With r2SCAN+D3(BJ)-ATM, we obtain for Cs$_{2}$GeF$_{2}$Cl$_{4}$ in I4/mmm, No. 139 (remark: doubtful) a hole mass (harmonic mean over directions) of 1.639 m_e. With SCAN+rVV10, we obtain for Na2In2TeSe3 in C2 a hole mass (harmonic mean over directions) of 0.514 m_e. Calculations on Na$_{2}$RhO$_{2}$F in P$\bar{3}$m1, No. 164 with PBEsol (remark: doubtful) yield a hole mass (harmonic mean over directions) of 8.554 m_e. With r²SCAN, we obtain for Be3Hg2ZnSe6 in P3m1 a hole mass (harmonic mean over directions) of 0.280 m_e. With mBJ, we obtain for Sr3Ga2O6 in I4/mmm a hole mass (harmonic mean over directions) of 1.276 m_e. Calculations on ordered In$_{0.5}$Al$_{0.5}$MoO$_{4}$ in P$\bar{3}$m1, No. 164 with r²SCAN (remark: doubtful) yield a hole mass (harmonic mean over directions) of 3.039 m_e. With PBEsol, we obtain for NaLiSe in F$\bar{4}$3m, No. 216 a hole mass (harmonic mean over directions) of 0.677 m_e, a shear modulus (Hill average) of 12.72 GPa, a Young's modulus (Hill average) of 33.33 GPa, an elastic constant C11 of 53.95 GPa and an elastic constant C12 of 16.84 GPa. With N12, we obtain for half-Heusler ZrRuTe a hole mass (harmonic mean over directions) of 0.725 m_e, a shear modulus (Hill average) of 72.42 GPa, a Young's modulus (Hill average) of 188.2 GPa, an elastic constant C11 of 256.8 GPa and an elastic constant C12 of 106.3 GPa. With mBJ, we obtain for MgCd$_{2}$Zn$_{3}$S$_{6}$ in P3m1, No. 156 a hole mass (harmonic mean over directions) of 0.810 m_e. Calculations on Zn4AlGa3P4O4 in P1 with PBEsol yield a hole mass (harmonic mean over directions) of 1.037 m_e, a shear modulus (Hill average) of 42.86 GPa, a Young's modulus (Hill average) of 112.3 GPa, a highest zone-centre vibration of the computed cell of 622.4 cm⁻¹, an energy of mixing from ZnGaPO and ZnAlPO in the Pca21 structure of 0.229 meV/atom and a Poisson's ratio (Hill average) of 0.310. With r²SCAN, we obtain for MgIn2GeN4 in I-42m a hole mass (harmonic mean over directions) of 0.338 m_e, a shear modulus (Hill average) of 69.93 GPa, a Young's modulus (Hill average) of 181.5 GPa, an elastic constant C11 of 211.0 GPa and an elastic constant C12 of 113.9 GPa. Calculations on KTaF$_{6}$ in R$\bar{3}$m, No. 166 with PBEsol yield a hole mass (harmonic mean over directions) of 3.743 m_e, a shear modulus (Hill average) of 4.45 GPa, a Young's modulus (Hill average) of 12.18 GPa, an elastic constant C11 of 27.34 GPa and an elastic constant C12 of 20.78 GPa. Calculations on PbTi$_{2}$O$_{5}$ in Pmmn, No. 59 with AM05+U yield a hole mass (harmonic mean over directions) of 1.581 m_e. With WC, we obtain for ordered Pb$_{2}$HgSeTe$_{0.5}$S$_{1.5}$ in C2, No. 5 a hole mass (harmonic mean over directions) of 0.634 m_e. With r2SCAN+D3(BJ)-ATM, we obtain for Cd$_{4}$Zn$_{2}$STe$_{5}$ in P3m1, No. 156 a hole mass (harmonic mean over directions) of 0.256 m_e. Calculations on AgHgPO$_{4}$ in Pc, No. 7 with LDA (remark: doubtful) yield a hole mass (harmonic mean over directions) of 3.174 m_e. With vdW-DF-cx, we obtain for HfSi$_{2}$GeO$_{8}$ in Cmm2, No. 35 a hole mass (harmonic mean over directions) of 1.696 m_e. With PBEsol, we obtain for Li$_{2}$SiTeO$_{6}$ in R3, No. 146 a hole mass (harmonic mean over directions) of 3.090 m_e, a shear modulus (Hill average) of 42.11 GPa, a Young's modulus (Hill average) of 109.6 GPa, an elastic constant C11 of 298.8 GPa and an elastic constant C12 of 108.7 GPa. With PBEsol, we obtain for Cu$_{2}$CdHfSe$_{2}$Te$_{2}$ in Fmm2, No. 42 (remark: doubtful) a hole mass (harmonic mean over directions) of 0.525 m_e. Calculations on ordered MoS$_{1.5}$Te$_{0.5}$ in Pm, No. 6 with r2SCAN+D3(BJ) yield a hole mass (harmonic mean over directions) of 0.960 m_e. Calculations on CsRbTlInO$_{4}$ in P2/m, No. 10 with TASK (remark: doubtful) yield a hole mass (harmonic mean over directions) of 1.346 m_e. With PBEsol, we obtain for LaYTl$_{2}$S$_{4}$ in P2/m, No. 10 a hole mass (harmonic mean over directions) of 0.352 m_e, a shear modulus (Hill average) of 25.70 GPa, a Young's modulus (Hill average) of 65.49 GPa, a Poisson's ratio (Hill average) of 0.274 and a longitudinal speed of sound in a polycrystal of 3.716 km/s. Calculations on Na$_{3}$Ag$_{3}$Sb$_{2}$ in R$\bar{3}$m, No. 166 with r2SCAN+SOC yield a hole mass (harmonic mean over directions) of 0.239 m_e. Calculations on Sn$_{2}$PbSiO$_{8}$ in Cmmm, No. 65 with LDA yield a hole mass (harmonic mean over directions) of 1.562 m_e.